## Al4Sb3As [P-43m], B on As's site, an ordered alloy, in the growth that favours it most, with chemical potentials relative to the elements of -0.1 eV for B and -1.22 eV for As
r²SCAN+rVV10 with HSE06 band edges results
remark: not converged with the cell's size; not checked against measurements
defect formation energy ΔHD,q (q = 0, EF = EV): 2.67 eV

## Ga7AlAs8 [F-43m], Sr on Ga's site, an ordered alloy, on the 24g site with 4 As neighbours at a mean 2.46 Å, in the growth that favours it most, with chemical potentials relative to the elements of -2.57 eV for Sr and -0.8 eV for Ga
r²SCAN with HSE06 band edges results
remark: not converged with the cell's size; not checked against measurements
defect formation energy ΔHD,q (q = 0, EF = EV): 3.09 eV
defect formation energy ΔHD,q (q = -1, EF = EV): 3.56 eV
formation energy (EF = Eg/2): 2.82 eV

## Ge₄Se₃S [#2], Sn incorporated on the Se sublattice, an ordered alloy, on the 2i site with 3 Ge neighbours at a mean 2.57 Å, with the pure elements as reservoirs
DFT-HSE06 results
remark: a lower state may be missing; not checked against measurements
defect formation energy ΔHD,q (q = -1, EF = EV): 3.05 eV
defect formation energy ΔHD,q (q = -2, EF = EV): 3.99 eV

## Al₂MgO₄ spinel, Ta interstitial, in the growth that favours it most, with chemical potentials relative to the elements of 0 eV for Ta
r²SCAN with HSE06 band edges results
remark: a lower state may be missing; an unsure finite-size correction; not checked against measurements
defect formation energy ΔHD,q (q = +5, EF = EV): -10.95 eV
defect formation energy ΔHD,q (q = +4, EF = EV): -8.26 eV
defect formation energy ΔHD,q (q = +3, EF = EV): -4.62 eV
defect formation energy ΔHD,q (q = -3, EF = EV): 33.80 eV
formation energy (EF = Eg/2): 6.10 eV

## sellaite (MgF₂), Ru interstitial, in the growth that favours it most, with chemical potentials relative to the elements of 0 eV for Ru
r²SCAN with HSE06 band edges results
remark: a lower state may be missing; an unsure finite-size correction; not checked against measurements
defect formation energy ΔHD,q (q = +4, EF = EV): -6.82 eV
defect formation energy ΔHD,q (q = +3, EF = EV): -5.96 eV
defect formation energy ΔHD,q (q = +2, EF = EV): -3.06 eV
defect formation energy ΔHD,q (q = -3, EF = EV): 36.22 eV
formation energy (EF = Eg/2): 6.41 eV

## Zn₇MgSe₈ [#216], Sb incorporated on the Zn sublattice, an ordered alloy, on the 4b site with 4 Se neighbours at a mean 2.47 Å, in the growth that favours it most, with chemical potentials relative to the elements of 0 eV for Sb and -1.21 eV for Zn
r²SCAN with HSE06 band edges results
remark: not checked against measurements
defect formation energy ΔHD,q (q = +2, EF = EV): -0.17 eV
defect formation energy ΔHD,q (q = +1, EF = EV): 0.19 eV
defect formation energy ΔHD,q (q = 0, EF = EV): 2.13 eV
defect formation energy ΔHD,q (q = -1, EF = EV): 4.54 eV
formation energy (EF = Eg/2): 1.44 eV

## Si₂CN₄ [#41], Ir incorporated on the Si sublattice, with the pure elements as reservoirs
DFT-HSE06 results
remark: a hybrid suits this metal reservoir poorly; not checked against measurements
defect formation energy ΔHD,q (q = -3, EF = EV): 18.85 eV
defect formation energy ΔHD,q (q = -4, EF = EV): 24.27 eV